Simulation summary

| compound | case | theory | remark | reverse activation energy relative to the separately adsorbed products [eV] | ΔΔE_TS (covered − clean, each vs. gas phase) [eV] |
|---|---|---|---|---|---|
| loss of one H atom from adsorbed HCOOH to the Mo(110) surface, leaving HCOO* and H*, at a bromine precoverage of 5.3 atoms per nm² | cell cross-section 1.12 nm^2 | RPBE//rev-vdW-DF2 | the layer rearranges into a higher form than its reference, and a lower one may exist | 1.39 | 0.43 |